Simulation summary

With WC, we obtain for In2Al2PAs3 (#65) a N(E) within ~0.2 eV of EF of 0.479 states/eV per atom.
With DFT-PBEsol, we obtain for IrCu4Ag4 (#139) a formation energy per atom of 0.22 eV atom⁻¹.
With DFT (LDA), we obtain for GaAl5B2N8 (P3m1) (remark: doubtful: it includes the strain energy of another functional's geometry) a formation energy per atom of -1.27 eV atom⁻¹.
With DFT-r2SCAN, we obtain for Ga3Al3N5P (#25) (-1.5% uniaxial strain along [010]) a R at 589 nm of 17.20 %, an index of refraction at 589 nm of 2.413, a k at 589 nm of 0.091, an index of refraction at 193 nm of 2.713 and a k at 193 nm of 1.758.
Calculations on TaRh5 (#65) (+1% biaxial strain in the (010) plane) with DFT-HSE06 yield a mean atomic volume of 14.2 Å3/atom.
Calculations on LaRuSi2 (#63) with vdW-DF-C09 (remark: doubtful: it includes the strain energy of another functional's geometry) yield a formation energy per atom of -0.82 eV atom⁻¹.
With DFT-HSE06, we obtain for Ga2Al3AsSb4 (Cm) a mean atomic volume of 27.9 Å3/atom.
With DFT-r2SCAN, we obtain for Ba3SrMg4 (P4/mmm) a N(E) within ~0.2 eV of EF of 0.822 states/eV per atom.
Calculations on NiRhF6 (#147) with DFT-r2SCAN yield a max. atomic spin moment ms of 1.684 μB.
Calculations on CaBi2GeO6 (#146) (on the lattice of CaBi2NbO6) with DFT-r2SCAN yield an average nearest-neighbor distance of 2.063 Å and a mean bond length between the Ge site and its 3 nearest neighbours of 1.929 Å.
Calculations on FeCoAl (#107) (on the lattice of FeCoGa) with DFT-PBEsol yield an orbital magnetic moment μL of the most magnetic species of 0.049 μB.
Calculations on Ag2TeBr6 (R-3) (R3 order with 67% unlike pairs) with rev-vdW-DF2 yield a mean atomic volume of 29.1 Å3/atom.